| Compound | Space group | Theory | Remark | Energy of formation [eV/atom] |
|---|---|---|---|---|
| H$_4$NiO$_2$Br$_2$ | C2/m | r2SCAN | - | -0.96 |
| SnLi$_2$F$_6$ | P$\bar{3}$1m | TM | - | -2.86 |
| CdMg$_2$P$_2$ | P3m1 | PBEsol | - | -0.45 |
| Al$_2$RhRu$_3$Ti$_2$ | P4/mmm | r2SCAN | - | -0.93 |
| Ga$_6$Ca | P4/mmm | r2SCAN | - | -0.29 |
| AgCu3Al4 | Cmmm | vdW-DF3-opt1 | doubtful: it includes the strain energy of another functional's geometry | -0.11 |
| SnMgGe$_2$O$_4$ | I4mm | r2SCAN+rVV10 | - | -1.52 |
| Mg2Cd2Se3Te | Pm | PBEsol | - | -0.82 |